DFT results

amorphous Al2O3 film surface with an areal OH density of 7.2/nm², reaction [C2H2N3]H* + MoCl5 → [C2H2N3]MoCl4* + HCl at a full inhibitor layer of 1,2,4-triazole (bound by triazole + OH* → C2H2N3* + H2O; 2.7 per nm²), less one molecule per cell,, surface cell area 1.11 nm² | optB88-vdW//r2SCAN+rVV10 (remark: not checked against measurements; one patch of a glass that a learned potential made; the slab has a lower form) | reaction energy (from the separated reactants to the separated products): 0.88 eV
the reaction NH* + O* → OH* + N* on Si-terminated CoSi2(111) precovered with 5.4 SiCl per nm², 1.12 nm² cell | optB88-vdW//rev-vdW-DF2 (remark: not checked against measurements; the products may have a lower form, or attract) | reaction energy (each species adsorbed separately): 0.56 eV
Al2SiO5 in the amorphous state, reaction Si-O + H2O → Si-OH + H-O of one molecule with one Si-O bond, reaction at Si in 4-fold O coordination, cleaving a representative 1.66 Å bond to O that is linked to 1 Si and 2 Al at 106° and 116° to the cleaved bond | r2SCAN+rVV10 (remark: this method missed its lab check on reaction energies; a learned potential made the glass; other bonds change too; the search is unsure in glasses with a metal; the attacked bond doesn't fully break) | reaction energy (from the free gas and the empty glass, negative if favourable): 0.86 eV
dissociation of adsorbed BCl2 into adsorbed BCl and Cl on Mo(110) | RPBE//rev-vdW-DF2 (remark: not checked against measurements) | reaction energy (each species adsorbed separately): -1.27 eV